First-principles data

We ran DFT (r2SCAN) on the (10-10) surface plane of GaBaGe (space group P63/mmc) (top layer half a layer of Ba, then GaGe) and found that its outer atoms move out from slab middle (Ba) is -0.03 Å. When the (001) surface plane of ZnAgIrLa2 (space group P21/m) (top layer LaAgZn, then Ir) is calculated with DFT (r2SCAN), the outer atoms move out from slab middle (Zn) is -0.25 Å, the outer atoms move out from slab middle (Ag) is -0.13 Å and the outer atoms move out from slab middle (La) is -0.09 Å. We ran DFT (r2SCAN) on the (110) surface plane of SnHgCu2SeS3 (space group Cm) (top layer Hg, then Se and, on the other side, top layer S, then Cu and S) and found that its mean surface energy is 0.52 J/m² and its mean tensile surface stress averaged over directions is 0.8 N/m. We ran r²SCAN+rVV10 with HSE06 band edges on Cr on Cu's site in BaCu2GeSe4 (space group P3121) (in the growth that favours it most) and found that its formation energy with Fermi level at valence band top (charge +1) is 0.77 eV, its formation energy with Fermi level at valence band top (charge 0) is 1.46 eV and its formation energy with Fermi level at valence band top (charge -1) is 3.52 eV.